Computed values

crystal & space group & case & method & remark & result \\
\hline
AuV4 & Fmmm & - & DFT-PBEsol & - & density of states within about 0.2 eV of the Fermi energy 1.116 states/eV per atom \\
SnNb3S5Se3 & P3m1 & at p = 2 GPa & GFN1-xTB (tight binding) & - & mean atomic volume 16.6 Å³/atom \\
InYCl6 & C2/c & - & HSE06+D3(BJ) & doubtful: it includes the strain energy of another functional's geometry & energy relative to the ordered C2 structure -5.246 meV/atom \\
Nb2Co2In & P4/mbm & - & GAM & without LO-TO splitting & ω_max(Γ) 291 cm⁻¹ \\